Calculated properties

interstitial O near the interface of amorphous La2O3 on amorphous SiO2, 1.8 Å into the amorphous La2O3 from interface 1, bonded to 4 La at charge +2, bonded to 4 La at charge -2 by HISS (remark: one site in one model; a metastable level in HSE06; the defect moves or rebonds away from this site; not converged with the cell's size; the same calculation in HSE06 missed its lab check) => (+1/0) charge transition level above the VBM of amorphous La2O3 1.20 eV
O vacancy in the vicinity of the a-HfO2/a-La2O3 interface, 1.3 Å into the amorphous HfO2 from interface 1, at a site bonded to 3 Hf + 1 La by DFT-r2SCAN (remark: one site in one model; a metastable level in HSE06; the glass itself may hold the carrier; not converged with the cell's size; the same calculation in HSE06 missed its lab check) => (-1/-2) charge transition level above the VBM of amorphous La2O3 3.53 eV